interstitial N near the interface of amorphous SiO2 on amorphous InGaZnO4, 1.8 Å into the amorphous InGaZnO4 from interface 2, bonded to 1 Ga + 2 O at charge +3, bonded to 1 In + 1 O + 1 Si + 1 Zn at charge -1 by DFT-r2SCAN (remark: one site in one model; not converged with the cell's size; the same calculation in HSE06 missed its lab check) → U_eff = E(q+1) + E(q−1) − 2E(q) at q = +2 0.23 eV, U_eff = E(q+1) + E(q−1) − 2E(q) at q = +1 0.47 eV
O interstitial (O_i) near the interface, m-HfO2(001) on a-SiO2, 5.2 Å into the amorphous SiO2 from interface 2, bonded to 1 O + 2 Si at charge +1, bonded to 2 Si at charge -2 by DFT-HSE06 (remark: one site in one model; this method missed its lab check) → U_eff = E(q+1) + E(q−1) − 2E(q) at q = 0 3.18 eV
(O2)_i in a-InGaO (In:Ga = 1:5), mean over sites beside voids by DFT-r2SCAN (remark: a learned potential made the glass; not checked against measurements, and a related check on crystals missed) → correlation energy U 0.31 eV
interstitial O near the interface of amorphous Al2O3 on bixbyite In2O3(001), 0.0 Å into the amorphous Al2O3 from interface 2, bonded to 2 Al + 1 O at charge +2, bonded to 4 In at charge -2 by HISS (remark: one site in one model; its depth differs with its charge; the same calculation in HSE06 missed its lab check) → U_eff = E(q+1) + E(q−1) − 2E(q) at q = 0 2.31 eV